First-principles data

Crystal	Case	Functional	Remark	Result
a-InGaZnO (In:Ga:Zn = 10:1:1)	O atom (bonded to 4 In; 3.46 Å from the defect) at interstitial H (charge -1; as H on metal; nearest metals Zn at 1.8 Å, In at 1.9 Å, In at 2.9 Å, In at 3.3 Å and In at 3.4 Å)	LAK on r²SCAN geometries	such values missed their lab check; a learned potential made the glass; the structure isn't a minimum in HSE06; usually not the lowest form at this charge	quadrupole coupling C_Q of ¹⁷O -1.36 MHz
amorphous oxide of In and Ga in the atomic ratio 1:2	O atom (bonded to 1 In and 2 Ga; 3.51 Å from the defect) at interstitial H (charge -1; as a hydroxyl; nearest metals Ga at 2.4 Å, Ga at 2.5 Å, Ga at 2.7 Å, Ga at 2.8 Å and In at 3.2 Å)	HSE06 on r²SCAN geometries	such values missed their lab check; a learned potential made the glass; it may ionize in a larger cell; metals trap two of the electrons, and in HSE06 such forms are almost never as stable as charge +1	quadrupole coupling C_Q of ¹⁷O 6.01 MHz
amorphous oxide of Ga and Zn in the atomic ratio 2:1	O atom (bonded to 2 Ga and 1 Zn; 2.66 Å from the defect) at an O vacancy with one H 3.6 Å away (charge -1; as H on metal; the missing O was bonded to 2 Ga and 1 Zn; the metals nearest to the vacant site are Ga at 1.5 Å, Ga at 1.6 Å, Zn at 2.1 Å, Ga at 3.2 Å and Ga at 3.2 Å)	DFT-r2SCAN	such values missed their lab check; a learned potential made the glass; metals trap two of the electrons; includes a lasting rearrangement of the glass	quadrupole coupling C_Q of ¹⁷O 4.67 MHz; field-gradient asymmetry η 0.74
amorphous In-Ga oxide (In:Ga = 2:1)	O atom (bonded to 2 In and 1 Ga at 1.85 to 2.14 Å) (the lower in coupling of 2 such), defect-free, quenched sample 4	DFT-r2SCAN	such values missed their lab check; a learned potential made the glass	quadrupole coupling C_Q of ¹⁷O 2.73 MHz; field-gradient asymmetry η 0.45